crystal & symmetry & system & theory & result \\
\hline
L12 InPt$_{3}$ & Pm$\bar{3}$m, No. 221 & vanadium-for-indium substitution, on 1 of 8 sublattice sites & r²SCAN+SOC & DOS near E$_{F}$ (about ±0.4 eV) 0.596 states/eV per atom \\
tetragonal Cu$_{2}$WTi$_{3}$ & P4/mmm, No. 123 & - & PBEsol & DOS near E$_{F}$ (about ±0.4 eV) 1.110 states/eV per atom; isotropic shear modulus μ (Hill approximation) 50.46 GPa; modulus of elasticity (Hill average) 136.7 GPa; elastic stiffness constant C$_{11}$ 214.8 GPa; elastic stiffness constant C$_{12}$ 142.4 GPa; elastic stiffness constant C$_{13}$ 132.5 GPa \\
tetragonal Ni$_{2}$HfSi$_{2}$ & I4/mmm, No. 139 & Al$_\text{Ni}$, on 1 of 10 sublattice sites & LDA & DOS near E$_{F}$ (about ±0.4 eV) 0.437 states/eV per atom \\
tetragonal HgPd$_{5}$As & P4/mmm, No. 123 & - & PBEsol & DOS near E$_{F}$ (about ±0.4 eV) 0.438 states/eV per atom \\